Task: estimate the r2SCAN+rVV10 result for L12 Fe3Ga in No. 221 (uniaxial strain ε = -2.25% along [111]).
Answer: theoretical band gap 0.00 eV

Q: What does HSE06 hybrid DFT give for Pd3In in Pm-3m (+1.6% uniaxial strain along [111])?
A: The theoretical band gap is 0.00 eV.

Task: estimate the PBEsol+DMFT result for Cr2Se2ClI in Pmm2.
Answer: theoretical band gap 0.62 eV

Task: estimate the mTASK result for Al4Ga2N3P3 in No. 8 ((100)-plane biaxial strain: +1%).
Answer: theoretical band gap 1.27 eV

Task: estimate the rVV10 result for C5H12O4 in No. 82.
Answer: theoretical band gap 4.89 eV

Task: estimate the HSE06 hybrid DFT result for BaLaNbO6Zn in No. 1 (uniaxial strain ε = -2% along [001]).
Answer: theoretical band gap 4.87 eV

Task: estimate the HSE03 result for AuIn5Pd3Sn3 in No. 8 (lattice fixed to that of Cu3AuIn5Sn3).
Answer: theoretical band gap 0.00 eV

Task: estimate the DFT (PBEsol) result for Al4As4SZn in No. 160.
Answer: theoretical band gap 1.30 eV

Task: estimate the DFT (PBEsol) result for Al3CuRu2 in No. 123.
Answer: theoretical band gap 0.00 eV

Task: estimate the r2SCAN meta-GGA result for BaCdO2 in P4/nmm (on the lattice of BaZnO2).
Answer: theoretical band gap 2.10 eV

Q: What does PBEsol+U give for GdSn3 in P4/mmm?
A: The theoretical band gap is 0.00 eV.

Q: What does HSE06 hybrid DFT give for AlPt5 in No. 65?
A: The theoretical band gap is 0.00 eV.